Calculated properties

## TiN(001) on top of ZnWO4(010) (wolframite type)
r²SCAN+rVV10 results
remark: this method failed its lab check
W_sep: 0.81 J/m2
work of adhesion (limited to the metal's work of cohesion): 0.81 J/m2
wetting angle: 123 deg

## trigonal MgO2H2(0001)/trigonal HfS2(0001) stack
r²SCAN+rVV10 results
W_sep: 0.25 J/m2
smallest cross-interface atomic separation: 2.40 angstrom
interface dipole potential step ΔV: -0.60 eV

## monoclinic TaAs2(20-1)/cubic TiN(100) stack
r²SCAN+rVV10 results
W_sep: 1.40 J/m2
smallest cross-interface atomic separation: 2.72 angstrom
contact potential difference Φ(TaAs2) − Φ(TiN): 2.49 eV

## F-43m AlSb(110) on I-42d AgGaTe2(110)
r²SCAN+rVV10 results
W_sep: 1.13 J/m2
min. cross-interface atomic distance: 2.63 angstrom
interfacial dipole shift: 0.01 eV

## R-3m KTbS2(10-14) on Fm-3m NaBr(100)
r²SCAN+rVV10 results
W_sep: 0.65 J/m2
smallest cross-interface atomic separation: 2.79 angstrom
interface dipole potential step ΔV: 0.01 eV

## trigonal Pr2O2Se(0001)/trigonal MgO2H2(0001) stack
r²SCAN+rVV10 results
W_sep: 0.77 J/m2
smallest cross-interface atomic separation: 1.56 angstrom
interface dipole potential step ΔV: 1.68 eV

## R-3 TiNb3O6(10-11) on Fd-3m La2Zr2O7(110)
r²SCAN+rVV10 results
W_sep: 1.13 J/m2
smallest cross-interface atomic separation: 1.87 angstrom
interface dipole potential step ΔV: 0.88 eV

## CrB-type TaB(010)/monoclinic As2Te3(100) stack
r²SCAN+rVV10 results
remark: this method failed a lab check: work of separation
W_sep: 3.24 J/m2